First-principles data

| Compound | Space group | Theory | Result |
|---|---|---|---|
| Y3MoO7 | C2221 | HSE | sizes of the largest moments within atomic spheres (Mo) 0.52 μB |
| NiSrIO6 | C2 | r²SCAN | shear modulus 48.1 GPa; Young's modulus 125 GPa; Poisson ratio 0.30; density 5.07 g/cm³; hydrostatic bulk modulus 97.7 GPa; universal anisotropy index 0.97 |
| Ga4Pd7Y3 | C2/m | r²SCAN | mean Bader basin volume (Y) 15.1 Å³; mean Bader basin volume (Pd) 20.2 Å³; mean Bader basin volume (Ga) 15.4 Å³ |
| GaRhCaGe2 | I-4m2 | r²SCAN | highest NQR line (Ga) 1.82 MHz; field gradient Vzz (Ge) 5.71 ×10²¹ V/m²; field gradient's asymmetry (Ge) 0.98; quadrupole coupling size (Ge) 27.1 MHz; highest NQR line (Ge) 4.13 MHz |
| CdSrAsF | P4/nmm | r²SCAN | distance to the next valence band 0.00 eV |
| Ga3KRb2F12 | R-3m | r²SCAN | hole mass (in the ab plane) 25 m_e; hole mass (along c) 36 m_e |
| PdPbTeO6 | P-31c | r²SCAN | electron density of states mass 6.4 m_e; effective density of conduction states at 300 K 4e+20 per cm³; distance to the next conduction band 0.01 eV; hole mass 1.0 m_e; hole density of states mass 1.1 m_e; effective density of valence states at 300 K 2.7e+19 per cm³ |
| HfNa8P4 | Fd-3m | r²SCAN | shear modulus 15.2 GPa; Young's modulus 39.0 GPa; Poisson ratio 0.28; density 2.58 g/cm³; hydrostatic bulk modulus 29.3 GPa; universal anisotropy index 0.25 |
| RhMnSrGe2 | I-4m2 | r²SCAN | nearest neighbours (Mn–Ge) 2.50 Å; nearest neighbours (Rh–Ge) 2.50 Å; nearest neighbours (Sr–Ge) 3.26 Å |
| MoV4Sb4 | I4/m | r²SCAN | largest spin moment within a sphere 1.45 μB; best other order less best altermagnet -60 meV per magnetic atom |
| Tl2B4O7 | P-1 | r²SCAN | electron density of states mass 6.1 m_e; effective density of conduction states at 300 K 3.8e+20 per cm³; distance to the next conduction band 0.01 eV; hole mass 3.0 m_e; hole density of states mass 2.8 m_e; effective density of valence states at 300 K 1.2e+20 per cm³ |
| Cs2ZrSb2 | Ibam | r2SCAN+rVV10 | electron mass (along c) 1.7 m_e; electron mass (along a) 2.2 m_e; electron mass (along b) 25 m_e |
| In5Au2Ca | Immm | r²SCAN | permittivity at 633 nm (ε1) -20; permittivity at 633 nm (ε2) 30 |
| CoMn3Mo2 | R-3m | r²SCAN | magnetisation 0.35 T; spin polarisation at Fermi level -12 % |
| EuRu2Si2 | I4/mmm | r²SCAN | plasma frequency 3.06 eV; rms Fermi velocity 3.20 ×10⁵ m/s; resistivity times mean free path 19.1 ×10⁻¹⁶ Ω m²; lowest plasma frequency 2.99 eV; highest plasma frequency 3.10 eV; resistivity times mean free path along best axis 18.8 ×10⁻¹⁶ Ω m² |
| C32H26N2 | P-1 | r2SCAN+rVV10 shifted to the HSE06 gap | onset of direct absorption at 1 per μm 3.20 eV; computed onset above band gap 0.02 eV; onset of direct absorption at 10 per μm 3.35 eV; direct absorption at 589 nm 0.00 per μm; efficiency of an ideal solar cell 0.5 μm thick by direct absorption 2.2 % |